Simulation summary

the reaction Al(CH3)2(Cp)* → Al(CH3)2* + (Cp)* on Al/Rh-terminated RhAl(110) by rev-vdW-DF2 (remark: this method missed its lab check; an adsorbate's ring lies on the surface, and has nearly left its metal; only an estimate, as no saddle converged) => E_TS − E_IS, with the adsorbed reactant as initial state 0.31 eV
the reaction MoF5* → MoF4* + F* on Si-terminated tetragonal MoSi2(112) precovered with 6.5 CH3 per nm², 1.24 nm² cell by rev-vdW-DF2 (remark: this method missed its lab check on clean surfaces' barriers; the surface itself rearranges; the layer rearranges into a higher form than its reference, and a lower one may exist; the layer has a lower arrangement that the search missed; the saddle has no imaginary mode on a rigid slab; may include a further rebuilding of the surface) => E_TS − E_IS, with the adsorbed reactant as initial state 0.30 eV
reaction Ru(C2H5)Cp(CO)2* → Ru(C2H5)Cp(CO)* + CO* on Ru(10-15) precovered with 8.9 CO per nm², slab cell with a surface area of 1.69 nm² by rev-vdW-DF2 (remark: this method missed its lab check on clean surfaces' barriers) => E_TS − E_IS, with the adsorbed reactant as initial state 0.81 eV
dissociation step *HCOOH → *HCO + *OH on Cl/Mo(321) with 7.2 Cl atoms per nm² already on the surface, slab cell with a surface area of 1.11 nm² by r²SCAN+rVV10//rev-vdW-DF2 (remark: the same calculation in rev-vdW-DF2 missed its lab check on clean surfaces' barriers; the layer rearranges into a higher form than its reference, and a lower one may exist) => E_TS − E_IS, with the adsorbed reactant as initial state 0.52 eV
CO release from adsorbed Rh(acac)(CO)2, leaving Rh(acac)(CO)* and CO*, over Rh(211) at a precoverage of 5.6 CH3 per nm², 1.78 nm² cell, acac: acetylacetonate by rev-vdW-DF2 (remark: this method missed its lab check on clean surfaces' barriers) => E_TS − E_IS, with the adsorbed reactant as initial state 0.16 eV, transition-state energy relative to the gas-phase reactant -2.19 eV, ΔE_a,app (covered − clean), with gas-phase reference states 1.82 eV
splitting of adsorbed Si2Cl6 into adsorbed SiCl2SiCl3 and one chlorine adatom on Si-terminated NiSi2(111) with silicon predeposited at an areal density of 15.6 atoms/nm², slab cell with a surface area of 1.15 nm² by rev-vdW-DF2 (remark: this method missed its lab check on clean surfaces' barriers) => E_TS − E_IS, with the adsorbed reactant as initial state 0.57 eV, transition-state energy relative to the gas-phase reactant 0.12 eV
reaction Cu(cyclo[CH2CH2CHCHCH2CHCHCH])* → Cu* + cyclo[CH2CH2CHCHCH2CHCHCH]* on Al/Cu-terminated θ-CuAl2(101) by rev-vdW-DF2 (remark: this method missed its lab check; the saddle has no imaginary mode on a rigid slab; the surface itself rearranges) => E_TS − E_IS, with the adsorbed reactant as initial state 0.49 eV
the reaction Hf(NH2)Br2* → Hf(HBr)(NH)Br* on Hf/N-terminated HfN(100) by RPBE//rev-vdW-DF2 (remark: the path's real top is probably higher; probably too high; only an estimate, as no saddle converged) => E_TS − E_IS, with the adsorbed reactant as initial state 2.02 eV
the reaction CHC(O)CC(O)O* → CC(O)CC(O)O* + H* on Ir(100) by rev-vdW-DF2 (remark: this method missed its lab check) => E_TS − E_IS, with the adsorbed reactant as initial state 0.98 eV
HCl* → Cl* + H* bond scission on Si-terminated TaSi2 (10-12) pre-covered with 5.9 Si nm⁻², slab cell with a surface area of 1.53 nm² by rev-vdW-DF2 (remark: this method missed its lab check on clean surfaces' barriers; the search may have missed a lower arrangement of the layer) => E_TS − E_IS, with the adsorbed reactant as initial state 0.09 eV, transition-state energy relative to the separately adsorbed products 1.29 eV, transition-state energy relative to the gas-phase reactant -0.19 eV, ΔE_a,app (covered − clean), with gas-phase reference states -0.04 eV
reaction Ni(CH3N(CH3)CH2C(CH3)O)(dmap)* → Ni(dmap)* + CH3N(CH3)CH2C(CH3)O* on Al-terminated NiAl(100), dmap: 1-dimethylamino-2-propoxide by optB88-vdW//rev-vdW-DF2 (remark: the same calculation in rev-vdW-DF2 missed its lab check; close to its periodic image, so may depend on the cell's size; an earlier saddle may be higher) => E_TS − E_IS, with the adsorbed reactant as initial state 0.66 eV
SiH3Cl* dissociating to SiH3* + Cl* on Ni/Si-terminated NiSi(111) at 1.9 Me-amd/nm², 1.54 nm² cell, Me-amd: N,N'-dimethylacetamidinate by optB88-vdW//rev-vdW-DF2 (remark: the same calculation in rev-vdW-DF2 missed its lab check on clean surfaces' barriers; an adsorbed state may be short-lived; the saddle has no imaginary mode on a rigid slab; the layer rearranges into a higher form than its reference, and a lower one may exist; the search may have missed a lower arrangement of the layer; a lower path, on which other bonds change too, may exist; the barrier may be too low, as DFT didn't follow the whole path; getting through the layer probably has a higher barrier) => E_TS − E_IS, with the adsorbed reactant as initial state 0.56 eV
CH2CCH2* → CH2CCH* + H* on η2-CuAl(001) (Al/Cu-terminated, axis convention b < c < a) by RPBE//rev-vdW-DF2 => E_TS − E_IS, with the adsorbed reactant as initial state 1.78 eV, transition-state energy relative to the gas-phase reactant 0.17 eV
reaction Al(N(CH3)2)2(EtCp)* → Al(N(CH3)2)(EtCp)* + N(CH3)2* on Al/Ir-terminated IrAl(110) by optB88-vdW//rev-vdW-DF2 (remark: the same calculation in rev-vdW-DF2 missed its lab check; an adsorbate's ring lies on the surface, and has nearly left its metal) => E_TS − E_IS, with the adsorbed reactant as initial state 1.11 eV
NH3(ad) → NH2(ad) + H(ad) on Al/Co-terminated CoAl(110) precovered with Al(CH3) at 6.6 × 10¹⁴ cm⁻², slab cell with a surface area of 0.91 nm² by RPBE//rev-vdW-DF2 (remark: the layer rearranges into a higher form than its reference, and a lower one may exist; the reactant is unbound in this method, so this means little) => E_TS − E_IS, with the adsorbed reactant as initial state 1.35 eV
the reaction SiBr2I* → SiBrI* + Br* on Sc/Si-terminated ScSi(010) (axes c < a < b) by RPBE//rev-vdW-DF2 (remark: further bonds break past the saddle) => E_TS − E_IS, with the adsorbed reactant as initial state 0.05 eV
reaction Al(Me-amd)I* → Al(Me-amd)* + I* on Al-terminated Ni2Al3(10-11), Me-amd: N,N'-dimethylacetamidinate by r²SCAN+rVV10//rev-vdW-DF2 (remark: the same calculation in rev-vdW-DF2 missed its lab check) => E_TS − E_IS, with the adsorbed reactant as initial state 0.52 eV
reaction Ta((CH3)3CN)(N(CH3)2)2(NH)* → Ta((CH3)3CN)(N(CH3)2)(NH)* + N(CH3)2* on N-terminated ε-TaN(10-11) by RPBE//rev-vdW-DF2 => E_TS − E_IS, with the adsorbed reactant as initial state 1.05 eV
SiH4(ad) → SiH3(ad) + H(ad) on Co/Si-terminated CoSi(100) precovered with PF3 at 4.3 × 10¹⁴ cm⁻², slab cell with a surface area of 1.17 nm² by optB88-vdW//rev-vdW-DF2 (remark: the same calculation in rev-vdW-DF2 missed its lab check on clean surfaces' barriers) => E_TS − E_IS, with the adsorbed reactant as initial state 0.16 eV, transition-state energy relative to the separately adsorbed products 0.12 eV, transition-state energy relative to the gas-phase reactant -0.86 eV
loss of one H atom from adsorbed CCH2NH2 to the Co/Si-terminated CoSi2(110) surface, leaving CCHNH2* and H* by optB88-vdW//rev-vdW-DF2 (remark: the same calculation in rev-vdW-DF2 missed its lab check) => E_TS − E_IS, with the adsorbed reactant as initial state 0.97 eV
loss of one Cl atom from adsorbed RuCl3 to the Al/Ru-terminated RuAl(110) surface, leaving RuCl2* and Cl* by RPBE//rev-vdW-DF2 => E_TS − E_IS, with the adsorbed reactant as initial state 0.05 eV
SiH2Cl2* → SiHCl2* + H* step on CsCl-type RuSi(110) with Ru/Si termination and a PF3 precoverage of 3.1 nm⁻², slab cell with a surface area of 0.97 nm² by rev-vdW-DF2 (remark: this method missed its lab check on clean surfaces' barriers; it may split as it lands) => E_TS − E_IS, with the adsorbed reactant as initial state 0.22 eV
dissociation of adsorbed SiHCl3 into adsorbed SiHCl2 and Cl on the F-covered, Si-terminated Mo3Si(110) surface (14.8 F nm⁻²), slab cell with a surface area of 1.35 nm² by r²SCAN+rVV10//rev-vdW-DF2 (remark: the same calculation in rev-vdW-DF2 missed its lab check on clean surfaces' barriers; the surface itself rearranges; the layer rearranges into a lower form than its reference; the layer has a lower arrangement that the search missed; the barrier may be too high, as the path starts above the reactants' lowest state; counts from the reactant's rearranged layer; the top may be too high, as its layer is in a higher form than the reactant's; may include a further rebuilding of the surface; a lower path may have been missed) => E_TS − E_IS, with the adsorbed reactant as initial state 3.35 eV
reaction TiCpCl3* → TiCpCl2* + Cl* on Si/Ti-terminated Ti5Si3(0001) by optB88-vdW//rev-vdW-DF2 (remark: the same calculation in rev-vdW-DF2 missed its lab check; the program warned about an electronic state; the path may rise further; it probably has a faster way to split; only an estimate, as no saddle converged) => E_TS − E_IS, with the adsorbed reactant as initial state 0.01 eV, transition-state energy relative to the gas-phase reactant -2.59 eV